Gd(CN2)Cl [No. 11] was studied in r²SCAN, where its splitting between the top valence band and the next same-spin band equals 0.06 eV. Within r2SCAN+U, Li2SrMnCl6 [R3] is found to have an EFG V_zz (Sr) of 2.02 ×10²¹ V/m², an EFG asymmetry parameter η at the Sr site of 0.00, a Sr quadrupolar coupling constant C_Q (absolute value) of 14.9 MHz, a highest nuclear quadrupole resonance frequency of strontium of 2.48 MHz, an EFG V_zz (Mn) of 0.21 ×10²¹ V/m² and an EFG asymmetry parameter η at the Mn site of 0.00. Within r2SCAN+rVV10, Mg5TeSe4 [No. 119] is found to have a density-of-states mass of conduction electrons of 0.23 m_0, a N_C (300 K) of 2.7e+18 cm^-3, a splitting between the lowest and second-lowest conduction bands of 0.58 eV, a valence-band hole effective mass of 0.75 m_0, a m_dh* of 3.5 m_0 and an effective density of states in the valence band at 300 K of 1.6e+20 cm^-3. Within r²SCAN, La2ScAg2 [No. 127] is found to have a ⟨V_Bader⟩(La) of 26.0 Å^3, a ⟨V_Bader⟩(Sc) of 23.6 Å^3 and a ⟨V_Bader⟩(Ag) of 31.7 Å^3.